Computed values

zinc-blende lithium bromide, V_Li⁰, 54-atom cell by LDA -> total magnetic moment per cell 1 μB, highest spin magnetic moment among all atomic sites 0.185 μB
alpha-La₂W₂O₉, Ag_W (5-fold site), 1 in 4 by vdW-DF2 -> total magnetic moment per cell 1 μB, highest spin magnetic moment among all atomic sites 0.663 μB